At the r²SCAN level, a Pb substitutional on Ga in β-Ga2O3 (6-fold O-coordinated Ga site, mean distance 2.00 Å, total magnetic moment 1 μB for q = 0 and 0 μB for q = -1) (remark: one charge is never the lowest (negative U); the host also self-traps holes; such values missed their lab check) shows a photoluminescence linewidth at 0 K for recombination of a valence-band hole with the defect in charge state -1 of 0.50 eV.
According to HSE, a Ge vacancy in argutite (GeO2) (total magnetic moment 2 μB for q = -2 and 1 μB for q = -3) (remark: such values missed their lab check) has a photoluminescence linewidth at 0 K for recombination of a valence-band hole with the defect in charge state -3 of 0.44 eV.
According to HISS, S on N's site next to a vacancy of Ga in wurtzite GaN [P63mc] (net spin 2 μB at charge 0 and 1 μB at charge -1) (remark: such values missed their lab check) has a spectral width of the emission at T = 0 K (e⁻ capture, initial q = 0) of 0.45 eV and a photoluminescence linewidth at 0 K for recombination of a valence-band hole with the defect in charge state -1 of 0.44 eV.
At the HSE level, antisite S on the Zn sublattice in zinc blende ZnS (total magnetic moment 1 μB for q = +1 and 0 μB for q = 0) (remark: such values missed their lab check) shows a spectral width of the emission at T = 0 K (e⁻ capture, initial q = +1) of 0.18 eV.
According to HISS, a Si–Si defect pair (Si_Hf–Si_Hf) in monoclinic HfO2 [P2_1/c] (M_tot = 0 μ_B at q = -2, M_tot = 1 μ_B at q = -3, metastable state at q = -2) (remark: a lower electronic state was found; one charge is never the lowest (negative U); the pair isn't bound at some charges; one vibration describes it poorly; the host also self-traps holes; such values missed their lab check) has a photoluminescence linewidth at 0 K for recombination of a valence-band hole with the defect in charge state -3 of 0.42 eV.
According to DD-r2SCAN, a Na substitutional on Al in AlN (total magnetic moment 3 μB for q = +1 and 2 μB for q = 0) (remark: the spin is unsure; such values missed their lab check) has a photoluminescence linewidth at 0 K for recombination of a valence-band hole with the defect in charge state 0 of 0.46 eV.
At the HSE level, Pt on Ga's site in zinc-blende GaP [F-43m] (net spin 1 μB at charge -2 and 0 μB at charge -3) (remark: such values missed their lab check) shows a photoluminescence linewidth at 0 K for recombination of a valence-band hole with the defect in charge state -3 of 0.14 eV.
At the HSE level, a H–vacancy defect pair (H_i–V_O) in ordered Hf0.5Zr0.5O2 [Pc] (on the O sublattice with 2 Hf and 2 Zr neighbours, average bond length 2.19 Å, total magnetization 1 μB for q = 0 and 0 μB for q = -1, in a metastable structure at q = 0) (remark: one charge is never the lowest (negative U); one vibration describes it poorly; the host also self-traps holes; such values missed their lab check) shows a photoluminescence linewidth at 0 K for recombination of a valence-band hole with the defect in charge state -1 of 0.51 eV.
According to r²SCAN, Ti on Y's site in cubic Y2O3 [Ia-3] (on the Y site with 6 O neighbours at a mean 2.28 Å, net spin 0 μB at charge +1 and 1 μB at charge 0) (remark: the host also self-traps holes; such values missed their lab check) has a photoluminescence linewidth at 0 K for recombination of a valence-band hole with the defect in charge state 0 of 0.60 eV.
At the HISS level, a Re substitutional on Ti in rutile TiO2 [P4_2/mnm] (total magnetic moment 0 μB for q = +3 and 1 μB for q = +2) (remark: depends on the cell's size; such values missed their lab check) shows a spectral width of the emission at T = 0 K (e⁻ capture, initial q = +3) of 0.56 eV.
At the r²SCAN level, an Al interstitial in alpha-Al2O3 (total magnetic moment 1 μB for q = +2 and 0 μB for q = +1) (remark: one charge is never the lowest (negative U); such values missed their lab check) shows a photoluminescence linewidth at 0 K for recombination of a valence-band hole with the defect in charge state +1 of 0.84 eV.
At the HSE level, an Al substitutional on C in 4H-SiC (C(h) site, total magnetization 2 μ_B (q = +1) and 1 μ_B (q = 0)) (remark: the same atoms are lower as another defect; the spin is unsure; such values missed their lab check) shows a spectral width of the emission at T = 0 K (e⁻ capture, initial q = +1) of 0.37 eV and a photoluminescence linewidth at 0 K for recombination of a valence-band hole with the defect in charge state 0 of 0.38 eV.
At the DD-r2SCAN level, a vacancy–C defect pair (V_N–C_Si) in beta-Si3N4 [P6_3/m] (at the N site with 3 Si neighbors (average distance 1.73 Å), spin moment 1 μB in the 0 charge state and 0 μB in the -1 charge state, with the -1 charge state in a metastable structure) (remark: such values missed their lab check) shows a spectral width of the emission at T = 0 K (e⁻ capture, initial q = 0) of 0.55 eV and a photoluminescence linewidth at 0 K for recombination of a valence-band hole with the defect in charge state -1 of 0.76 eV.
According to HSE, an interstitial Fe atom in GaAs (M_tot = 4 μ_B at q = +2, M_tot = 3 μ_B at q = +1, metastable state at q = +1) (remark: such values missed their lab check) has a spectral width of the emission at T = 0 K (e⁻ capture, initial q = +2) of 0.12 eV and a photoluminescence linewidth at 0 K for recombination of a valence-band hole with the defect in charge state +1 of 0.12 eV.
At the HISS level, a Co substitutional on La in hexagonal La2O3 [P-3m1] (M_tot = 3 μ_B at q = -1, M_tot = 2 μ_B at q = -2, metastable state at q = -1) (remark: it has rearranged away from the named sites; the host also self-traps holes; such values missed their lab check) shows a photoluminescence linewidth at 0 K for recombination of a valence-band hole with the defect in charge state -2 of 0.47 eV.
According to DD-r2SCAN, a H–N defect pair (H_i–N_C) in diamond (C) (total magnetic moment 1 μB for q = +1 and 0 μB for q = 0) (remark: such values missed their lab check) has a spectral width of the emission at T = 0 K (e⁻ capture, initial q = +1) of 0.67 eV.
At the HISS level, an As–Al defect pair (As_Si–Al_Si) in alpha-quartz SiO2 (total magnetic moment 1 μB for q = -1 and 0 μB for q = -2) (remark: one charge is never the lowest (negative U); the pair isn't bound at some charges; such values missed their lab check) shows a photoluminescence linewidth at 0 K for recombination of a valence-band hole with the defect in charge state -2 of 0.69 eV.
At the DD-r2SCAN level, a F–Pt defect pair (F_i–Pt_Si) in Si (M_tot = 1 μ_B at q = 0, M_tot = 0 μ_B at q = -1, metastable state at q = -1) (remark: such values missed their lab check) shows a photoluminescence linewidth at 0 K for recombination of a valence-band hole with the defect in charge state -1 of 0.12 eV.
According to r²SCAN, a Ni substitutional on Zr in monoclinic ZrO2 [P2_1/c] (total magnetic moment 1 μB for q = +1 and 2 μB for q = 0) (remark: the same atoms are lower as another defect; the spin is unsure; a lower electronic state was found; such values missed their lab check) has a spectral width of the emission at T = 0 K (e⁻ capture, initial q = +1) of 0.56 eV.
According to HISS, interstitial In in zinc-blende InP [F-43m] (net spin 0 μB at charge +3 and 1 μB at charge +2) (remark: such values missed their lab check) has a spectral width of the emission at T = 0 K (e⁻ capture, initial q = +3) of 0.17 eV and a photoluminescence linewidth at 0 K for recombination of a valence-band hole with the defect in charge state +2 of 0.19 eV.
At the r²SCAN level, a Pb substitutional on Mg in MgO (total magnetic moment 1 μB for q = +1 and 0 μB for q = 0) (remark: such values missed their lab check) shows a spectral width of the emission at T = 0 K (e⁻ capture, initial q = +1) of 0.74 eV and a photoluminescence linewidth at 0 K for recombination of a valence-band hole with the defect in charge state 0 of 0.68 eV.
At the HISS level, an interstitial H atom in fluorite CaF2 (total magnetic moment 1 μB for q = 0 and 0 μB for q = -1) (remark: one charge is never the lowest (negative U); such values missed their lab check) shows a spectral width of the emission at T = 0 K (e⁻ capture, initial q = 0) of 0.74 eV and a photoluminescence linewidth at 0 K for recombination of a valence-band hole with the defect in charge state -1 of 0.75 eV.
According to HISS, a Ti substitutional on Al in AlAs (total magnetic moment 0 μB for q = +1 and 1 μB for q = 0) (remark: such values missed their lab check) has a spectral width of the emission at T = 0 K (e⁻ capture, initial q = +1) of 0.19 eV and a photoluminescence linewidth at 0 K for recombination of a valence-band hole with the defect in charge state 0 of 0.18 eV.